[rev-vdW-DF2] H-elimination step cyclo[CH(O)CH2CH2CHCHCH]* → cyclo[CH(O)CH2CHCHCHCH]* + H* on an Mo(110) slab (remark: this method missed its lab check): transition-state energy relative to the adsorbed reactant = 0.22 eV
[CCSD(T)//ωB97X-D3(BJ)] gaseous Si(OH)2, name: dihydroxosilicon (remark: not checked against measurements): VIE = 9.77 eV, IE_ad = 9.14 eV
[r2SCAN-D4//ωB97X-D3(BJ)] the gas-phase dissociative electron attachment e⁻ + GaMe2(CH2tBu) → GaMe(CH2tBu) + CH3⁻ (remark: not checked against measurements): minimum energy thermochemically required for the reaction at 0 K = 3.08 eV
[DD-PBE0] fluorine substituting for oxygen in amorphous In2O3, n-type limit (EF at the CBM), references ½F2 and ½O2 (remark: a learned potential made the glass; not checked against measurements; some sites trap no further electrons): site-to-site variation (standard deviation) of ΔHf for the defect with charge +1 = 0.34 eV
[scalar-relativistic r2SCAN] isolated neutral Ne–Cs atom pair, lowest state found, φ defined by V(r) = (Z_1Z_2e²/4πε_0r)φ(r) (remark: not checked against measurements; the basis may hold a barely bound electron too tightly): φ(r = 0.35 Å) = 0.123
[transition-state theory on optB88-vdW//r2SCAN+rVV10] clean TiN(100), reaction [C2H3O2]* + WCl5 → Cl* + [C2H3O2]WCl4* at a full inhibitor layer of acetic acid (bound by AcOH → C2H3O2* + ½ H2; 5.6 per nm²), 10 Pa gas pressure, 1.78 nm² cell (remark: not checked against measurements; an unconfirmed saddle; each molecule is taken to wait as the bound ion; in the adsorbed product the ligand only bridges to the surface; with estimated vibrations): log10(k_−1/s⁻¹) for the reverse step at 400 °C = 10.6
[DFT (r2SCAN)] [1-10] asymmetric tilt boundary Σ9 (111)/(-1-15) in fcc-Au (remark: not checked against measurements): perfect-crystal cleavage energy for the planes of the boundary = 1.98 J/m2
[r2SCAN+rVV10] rearranged OH-bearing amorphous InGaZnO4 slab with 3.4 F atoms per nm² in place of OH, removal of one surface atom as InF3(g), cell area 1.16 nm² (remark: not checked against measurements; an upper bound; one patch of a glass that a learned potential made): ΔE_rem (minimum over sites found, any ligands supplied by the surface) = 6.29 eV
[HSE06 ΔSCF on r2SCAN+rVV10 geometries] Si0.5Ge0.5(100)-(2×1):H with one H per dimer atom, O atom (in C3H7O2; bonded to C, and to Si of the surface) of reacted EtCOOH (turned into C3H7O2 (with H from the slab, on Si)), 0.82 nm⁻² coverage (remark: one random arrangement of the alloy; other products may be lower): O 1s core ionization energy (relative to the vacuum level of the surface with no adsorbate, calibrated using one experimental peak) = 536.35 eV
[CCSD(T)//ωB97X-D3(BJ)] the gas-phase ion-pair formation e⁻ + BeI → Be⁺ + I⁻ + e⁻ (remark: not checked against measurements): minimum energy thermochemically required for the reaction at 0 K = 8.53 eV
[DLPNO-CCSD(T)/CBS//B3LYP-D4 plus ωB97M-V/SMD solvation] Si–Ge bond cleavage in SiH2(GeH3)-GeH3 (a cluster model of SiGe) by HF2⁻ in aqueous solution, 3 extra explicit H2O, [etchant] = 1 M, associative pathway (remark: this method missed its lab check): relative Gibbs energy of the pre-reactive complex (25 °C, separated reactants as zero) = 32.9 kJ/mol, Gibbs energy of activation Δ‡G for TS1 measured from the isolated reactants (formation of the Si-F bond, 25 °C) = 63.6 kJ/mol, Gibbs free energy of the first intermediate (adduct) relative to the separated reactants at 25 °C = 60.4 kJ/mol, ΔG of the second intermediate vs. separated reactants (bond broken, new group bound to the center, 25 °C) = 80.7 kJ/mol, free energy of the third transition state (Si–F bond forming, hydrogen transfer) with respect to the isolated reactants at 25 °C = 88.2 kJ/mol, G(Int3) − G(separated reactants) at 25 °C (Int3: bond cleaved, new group on the centre) = 88.0 kJ/mol
[r2SCAN on HSE06 geometries] beta-trisilicon tetranitride, B–C defect pair (B_{Si}–C_{N}), charge +1, spin 1/2, on the N site with 3 Si at a mean 1.73 Å, about C1 symmetry, nucleus: Si with 4 N at 1.71 to 1.91 Å, 2.81 Å from the atom with the most spin: Voronoi spin population of the atom = 0.022 electrons